PBEsol gives Cl at the asymmetric 52.2° grain boundary (3 -4 0)/(2 -11 10) (Σ75) in bcc W (lowest arrangement found, 2.66 solute atoms per nm²) (remark: not checked against measurements; the solute changed the boundary's structure) a mean solute segregation energy relative to the most stable bulk W site (negative for binding) of -3.36 eV.

ωB97X-D3(BJ) gives the gas-phase oxidative addition Cu(hfac) + H2 → CuH2(hfac) (hfac: hexafluoroacetylacetonate) a Hirshfeld charge of Cu in the first reactant of 0.47 e, a reactive hydrogen–hydrogen bond length in the second reactant of 0.76 Å and a MBO(H–H) for the reacting bond in the second reactant of 1.00.

r²SCAN+rVV10 predicts that wurtzite-structure AlN with an overall cation-site In fraction of 8.33% and the dopants placed only in every other basal plane (Al$_{44}$In$_4$N$_{48}$ cell at zero stress, uniform ferroelectric switching through the h-BN-like structure) has a mean anion displacement between the two polarization states, relative to the cations of 1.200 Å and a mean effective charge of an anion over its switching displacement of -2.97 e.

PBEsol on rescaled r²SCAN geometries predicts that a free-standing 0.41 nm thick (100) film of Au (space group Fm-3m) (2 atomic layers, 300 K, current along [001]) (remark: not checked against measurements) has a ballistic Landauer conductance per width of 5.51 G₀/nm, a G$_{ballistic}$/A of 1.05 ×10¹⁵ S/m², a ballistic conductance per unit area relative to bulk of 1.18 and a CRTA conductivity divided by the bulk value at identical τ of 1.14.

r2SCAN predicts that N trapped at a vacancy of Al in PtAl2 (space group Fm-3m) (remark: not checked against measurements; a lower, broken-up form of the interstitial isn't counted) has a log₁₀(N$_{vac}$/N$_{host}$) for a trapped N fraction of 0.5 at T = 100 °C of -12.7, a log₁₀(N$_{vac}$/N$_{host}$) for a trapped N fraction of 0.5 at T = 400 °C of -7.2 and a log₁₀(N$_{vac}$/N$_{host}$) for a trapped N fraction of 0.5 at T = 800 °C of -4.7.

ωB97M-V//ωB97X-D3(BJ) gives the gas-phase dissociation GaMe2(CH2SiMe3)⁺ → GaMe(CH2SiMe3)⁺ + CH3 (remark: not checked against measurements) an energy change on dissociation at 0 K of 0.70 eV.

PBEsol on HSE06 geometries gives aluminum replacing titanium in antiferrodistortive SrTiO$_3$ (charge 0, spin 1/2, about C1 symmetry, nucleus: O with 1 Al at 1.90 Å, 1 Ti at 1.96 Å and 4 Sr at 2.75 to 2.78 Å, 2.61 Å from the atom with the most spin) (remark: this charge is never the stable one; some of the distortion may be the host's own; the sign means little, as η is near 1) a quadrupolar coupling constant χ of oxygen-17 of 1.84 MHz.

ωB97M-V//ωB97X-D3(BJ) gives the ionizing electron–ReO$_3$(NH$_2$) collision producing ReO$_3$ + NH$_2$⁺ + 2e in the gas phase (remark: not checked against measurements) a 0 K thermochemical threshold energy of 15.04 eV.

r²SCAN ΔSCF on HSE06 geometries gives an Al atom (bonded to 6 O at 1.82 to 2.11 Å; 3.4 Å into the amorphous Al2O3 from the interface) in a stack of Al$_2$O$_3$ on InAs(001) (In-term.) (remark: atoms' shifts narrowly missed their lab check; one small model of the interface; the frozen core made Al's shifts 12% off in test molecules) an Al 2p core-level shift with respect to the mean binding energy in the a-Al$_2$O$_3$ interior of 0.29 eV.

r²SCAN+rVV10 predicts that the band of the O-H stretch of hydrogen-bonded OH bonded to two Al (one mode per cell) at the reacting site after the step O-HfCl3* + H2O → O-HfCl2(OH)* + HCl (earlier: HfCl4 binds at O-H and loses Cl as HCl) on hydroxylated alpha-Al$_2$O$_3$ (0001) carrying 15.3 × 10¹⁴ bridging OH/cm² (computational cell 1.4 nm² in area) (remark: not checked against measurements; the product may have lower forms) has an absolute IR intensity A per cell (E-field perpendicular to the surface) of 85 km/mol.

PBE0-D3(BJ)//ωB97X-D3(BJ) predicts that the reactant complex of the gas-phase reaction HN(CH3)2 + Si(OCH3)(OSiH3)3 → Si(OH)(OSiH3)3 + N(CH3)3 (singlet; second reactant: a molecular model of a methoxy group; surface modeled: silica) (remark: not checked against measurements) has a ΔH(298 K) relative to separated reactants of -27.3 kJ mol⁻¹.

ωB97M-V/C-PCM//B3LYP-D4 with no outer waters predicts that the aqueous equilibrium [Cu(H2O)4]⁺ + C6H6NO6³⁻ ⇌ [Cu(C6H6NO6)(H2O)]²⁻ + 3 H2O (ligand, in any protonation state: nitrilotriacetate) (remark: the same calculation in ωB97M-V/SMD missed its lab check) has a log10 K$_{assoc}$ at T = 25 °C of 22.4.